{"compound": "a Si dangling bond (backed by three O) near the interface of SiO2 on Si(001) (model 3)", "system": "3.6 Å into the amorphous SiO2 from interface 2, total charge 0, reaction: Si• + H2S → Si-SH + H", "method": "RPBE", "remark": "one path at one site in one model; not checked against measurements", "EIS − E(DB⁰) − E(H₂S, gas) [eV]": 0.37, "energy of the final state with respect to the neutral dangling bond plus free H₂S [eV]": 0.63}
{"compound": "Ge•(Si₂Ge) dangling bond near the relaxed Si₀.₅Ge₀.₅(001)/SiO₂ boundary", "system": "0.9 Å into the Si0.5Ge0.5 from interface 1, total charge 0, reaction: Ge• + H2S → Ge-SH + H", "method": "DFT-r2SCAN", "remark": "one path at one site in one model; the released atom ends up bonded, not free; not checked against measurements", "EIS − E(DB⁰) − E(H₂S, gas) [eV]": 0.28, "energy of the final state with respect to the neutral dangling bond plus free H₂S [eV]": 0.58}